First-principles data

| formula | functional | remark | relative energy of substitutional Pb, referenced to the most stable Pb state there [eV] | E(Pb_Rh + V_Rh pair) − E(most stable Pb state there) [eV] |
|---|---|---|---|---|
| volume diffusion of Pb in fcc Rh | DFT (r2SCAN) | this method missed its lab check | 0.00 | 1.30 |